Formula	Symmetry	System	Theory	Remark	Result
the reaction WOCl4* → WCl4* + O* on Si-terminated tetragonal WSi2(112) precovered with 14.5 Si per nm²	-	1.24 nm² cell	optB88-vdW//rev-vdW-DF2	the same calculation in rev-vdW-DF2 missed its lab check on clean surfaces' barriers; the surface itself rearranges; an adsorbed state may be short-lived; the layer rearranges into a lower form than its reference; the barrier may be too high, as the path starts above the reactants' lowest state; the saddle has no imaginary mode on a rigid slab; the search may have missed a lower arrangement of the layer; further bonds break past the saddle	reverse E_a relative to isolated adsorbed products 1.96 eV
4H-SiC	-	substitutional F on the C site next to substitutional Ti on the Si site, 4H polytype, charge 0, C1 but nearly Cs symmetry, atom: the defect's F, with 1 Si and 1 Ti as neighbours	RPBE at r2SCAN's lattice	-	Einstein frequency along the stiffest axis (all other atoms fixed) 683 1/cm
gaseous SbOF	-	name: fluorooxoantimony	binary-encounter-Bethe (BEB) theory on Hartree-Fock orbitals with an ωB97M-V threshold	this method missed its lab check	maximum total electron ionization cross section σ_max 6.11 Å²
reaction TaH3Cp2(g) + 2 SiH4(g) → TaSi2(s) + 5 C2H2(g) + 11/2 H2(g)	-	-	RPBE//rev-vdW-DF2	this method missed its lab check, putting depositions too far uphill	reaction energy from total electronic energies 9.01 eV; reaction free energy at 200 °C with each gas at 1 bar 3.23 eV; reaction free energy at 300 °C with each gas at 1 bar 2.16 eV; reaction free energy at 400 °C with each gas at 1 bar 1.06 eV
HfZrO4	Pc	Sr on Hf's site next to interstitial H, polar orthorhombic phase, Hf and Zr in alternate (001) planes, charge 0, spin 1/2, about C1 symmetry, nucleus: Zr with 7 O at 2.02 to 2.29 Å, 4.02 Å from the atom with the most spin	DD-PBE0 on HSE06 geometries	this charge is never the stable one	C_Q(⁹¹Zr) 25.0 MHz; spin density integrated over the atom's Voronoi cell 0.009 electrons
zircon-type ZrSiO4	-	substitutional P on the Si site next to a H interstitial defect, charge -1, spin 1/2, about C1 symmetry, nucleus: Zr with 8 O at 2.20 to 2.36 Å, with the most spin	r2SCAN on HSE06 geometries	this charge is never the stable one	spin density integrated over the atom's Voronoi cell 0.627 electrons
orthorhombic Ni2Si	Pnma	Li in solid solution, element-rich limits at μ_i = μ_i(pure element) or where a vacancy formation energy reaches zero, other compounds neglected	PBEsol on r2SCAN geometries	not checked against measurements	equilibrium E_a for interstitial diffusion from the ground-state site, Ni-rich 4.16 eV; equilibrium E_a for interstitial diffusion from the ground-state site, Si-rich 3.93 eV
polar orthorhombic HfO2	Pca21	substitutional F on the O site next to substitutional La on the Hf site, charge +1, spin 1/2, on the O site with 3 Hf at a mean 2.10 Å, about C1 symmetry, nucleus: Hf with 7 O at 2.03 to 2.26 Å, 4.01 Å from the atom with the most spin	HSE06	a lower, rearranged state exists; the electron may be partly the host's own	spin density integrated over the atom's Voronoi cell 0.007 electrons; p-projected spin magnetization within the atom's PAW sphere 0.003 electrons; d-orbital spin population in the atom's PAW sphere 0.003 electrons
2-atom Ru nucleus on F-covered α-Al2O3(0001) with an areal density of 15.3 bridging F atoms per nm²	-	no reaction with the surface	r2SCAN+rVV10	this method missed its lab check	ΔE(upright or heaped − flat-lying) -0.07 eV
dissociation of Ru(CO)4* into Ru(CO)3* and CO* on the Ru(0001) surface precovered with CO at 3.9 nm⁻²	-	supercell area of 1.02 nm²	harmonic transition-state theory on optB88-vdW//rev-vdW-DF2	the same calculation in rev-vdW-DF2 missed its lab check on clean surfaces' barriers; a ligand is bound by another atom than usual; an adsorbed state may be short-lived; the barrier may be far too high, as the top wasn't joined to the reactant; no saddle, as the path falls straight to the products; may be too fast, as any rise to the separated fragments isn't counted	log10(k_f/s⁻¹) at 200 °C 11.6; log10(k_f/s⁻¹) at 300 °C 12.1; log10(k_f/s⁻¹) at 400 °C 12.4
SiO2(101) (α-cristobalite, 4.9 single silanols/nm²)	-	reaction O-H* + Ti(OMe)4 → O-Ti(OMe)3* + MeOH (first ligand exchange), cell area 1.63 nm²	HSE06-D3(BJ)//r2SCAN+rVV10	-	post-reaction slab LUMO (vs. vacuum, any volatile product removed) -1.85 eV
CH3NHCH* dissociation to CH3NHC* + H* on the CoSi2(110) surface exposing both Co and Si	-	-	rev-vdW-DF2	this method missed its lab check	activation energy from the adsorbed reactant 0.92 eV